MgSc(CN$_{2}$)N in P2$_{1}$/m, no. 11; r²SCAN; theoretical density 3.08 g/cm3; cohesion energy 5.77 eV atom⁻¹
Mg$_{4}$Ga$_{3}$Al in I4/mcm, no. 140; r²SCAN; theoretical density 3.67 g/cm3; cohesion energy 2.48 eV atom⁻¹; density of states at the Fermi level 0.432 per eV per atom
MnFe$_{3}$GeSi$_{3}$ in R3, no. 146; r²SCAN; theoretical density 6.74 g/cm3; cohesion energy 4.56 eV atom⁻¹; density of states at the Fermi level 0.285 per eV per atom
ScNbO$_{4}$ in P$\bar{4}$2$_{1}$m, no. 113, ISPIN = 1; r²SCAN; theoretical density 4.71 g/cm3; cohesion energy 6.97 eV atom⁻¹
NbIn$_{4}$ in Im$\bar{3}$m, no. 229; r²SCAN; theoretical density 6.60 g/cm3; decomposition energy ΔE$_{d}$ (compound minus competing phases) 85 meV per atom; cohesion energy 3.22 eV atom⁻¹; density of states at the Fermi level 0.36 per eV per atom
MnFeNi6 in P-6m2; r²SCAN; theoretical density 8.74 g/cm3; decomposition energy ΔE$_{d}$ (compound minus competing phases) 31 meV per atom; cohesion energy 4.61 eV atom⁻¹; density of states at the Fermi level 0.51 per eV per atom
BaGe$_{2}$Te$_{5}$ in I$\bar{4}$2m, no. 121; r²SCAN+rVV10; theoretical density 4.22 g/cm3; decomposition energy ΔE$_{d}$ (compound minus competing phases) 148 meV per atom; cohesion energy 3.29 eV atom⁻¹
Y$_{2}$S$_{3}$ in Pnma, no. 62; r²SCAN+rVV10; theoretical density 4.25 g/cm3; decomposition energy ΔE$_{d}$ (compound minus competing phases) -39 meV per atom; cohesion energy 6.01 eV atom⁻¹; vs expt.: Y2S3 (P21/m): cohesive energy 5.91 eV per atom (heats of formation); Y2S3 (monoclinic, P21/m): density 3.87 g/cm³ (theoretical density)
ScSe$_{2}$S in Cmcm, no. 63; r²SCAN+rVV10; theoretical density 4.86 g/cm3; decomposition energy ΔE$_{d}$ (compound minus competing phases) 95 meV per atom; cohesion energy 4.41 eV atom⁻¹; density of states at the Fermi level 0.14 per eV per atom
NaInCl2 in R-3m; r²SCAN+rVV10; theoretical density 3.34 g/cm3; cohesion energy 3.12 eV atom⁻¹
La$_{2}$Pd$_{2}$O$_{5}$ in P4$_{2}$/m, no. 84; r²SCAN; theoretical density 7.49 g/cm3; decomposition energy ΔE$_{d}$ (compound minus competing phases) -60 meV per atom; cohesion energy 5.76 eV atom⁻¹; vs expt.: density 7.555 g/cm³ (powder, X-ray)
Ba2Au3Zn in Fmmm; r²SCAN; theoretical density 9.14 g/cm3; decomposition energy ΔE$_{d}$ (compound minus competing phases) -1 meV per atom; cohesion energy 3.35 eV atom⁻¹; density of states at the Fermi level 0.67 per eV per atom
Ca2LaY5Te8 in P4/mmm; r²SCAN+rVV10; theoretical density 5.81 g/cm3; decomposition energy ΔE$_{d}$ (compound minus competing phases) 46 meV per atom; cohesion energy 4.80 eV atom⁻¹; density of states at the Fermi level 0.47 per eV per atom
In7As5S3 in R3m; r²SCAN; theoretical density 4.98 g/cm3; decomposition energy ΔE$_{d}$ (compound minus competing phases) 32 meV per atom; cohesion energy 3.15 eV atom⁻¹
RbGeSbO5 in Pna21; r²SCAN; theoretical density 4.89 g/cm3; decomposition energy ΔE$_{d}$ (compound minus competing phases) -44 meV per atom; cohesion energy 4.51 eV atom⁻¹
GeTe in P6$_{3}$mc, no. 186; r²SCAN+rVV10; theoretical density 5.93 g/cm3; cohesion energy 3.30 eV atom⁻¹; vs expt.: GeTe (R3m): cohesive energy 589 kJ/mol, or 3.05 eV per atom (heats of formation); GeTe (rhombohedral, low-temperature, R3m): density 6.2 g/cm³ (experimental density)
KNaRuOsO$_{6}$ in R$\bar{3}$, no. 148; r²SCAN+rVV10; theoretical density 5.80 g/cm3; decomposition energy ΔE$_{d}$ (compound minus competing phases) 21 meV per atom; cohesion energy 4.90 eV atom⁻¹
InTeI in P3m1; r²SCAN+rVV10; theoretical density 5.16 g/cm3; decomposition energy ΔE$_{d}$ (compound minus competing phases) 23 meV per atom; cohesion energy 2.71 eV atom⁻¹; vs expt.: InTeI (monoclinic, P21/c): density 5.07 g/cm³ (experimental density, not X-ray)
HfPo$_{7}$O$_{16}$ in C2/c, no. 15; r²SCAN; theoretical density 8.98 g/cm3; decomposition energy ΔE$_{d}$ (compound minus competing phases) 24 meV per atom; cohesion energy 4.20 eV atom⁻¹
Ca$_{2}$Hf$_{2}$ON$_{3}$ in R$\bar{3}$m, no. 166; r²SCAN; theoretical density 8.06 g/cm3; decomposition energy ΔE$_{d}$ (compound minus competing phases) 116 meV per atom; cohesion energy 6.35 eV atom⁻¹; density of states at the Fermi level 0.17 per eV per atom
LiAg$_{2}$Sb in Pmmn, no. 59; r²SCAN; theoretical density 7.62 g/cm3; cohesion energy 2.71 eV atom⁻¹; density of states at the Fermi level 0.059 per eV per atom
Al$_{4}$SiO$_{8}$ in P$\bar{4}$m2, no. 115; r²SCAN; theoretical density 3.78 g/cm3; decomposition energy ΔE$_{d}$ (compound minus competing phases) 60 meV per atom; cohesion energy 6.40 eV atom⁻¹; vs expt.: Al4SiO8 (mullite): density 3.05 g/cm³ (white fused mullite, 75.6% Al2O3)
B2 MgTl in Pm$\bar{3}$m, no. 221; r²SCAN; theoretical density 7.93 g/cm3; decomposition energy ΔE$_{d}$ (compound minus competing phases) 12 meV per atom; cohesion energy 1.93 eV atom⁻¹; density of states at the Fermi level 0.34 per eV per atom
BaNi$_{2}$Ge in P6$_{3}$/mmc, no. 194; r²SCAN; theoretical density 6.62 g/cm3; decomposition energy ΔE$_{d}$ (compound minus competing phases) 40 meV per atom; cohesion energy 4.18 eV atom⁻¹; density of states at the Fermi level 0.72 per eV per atom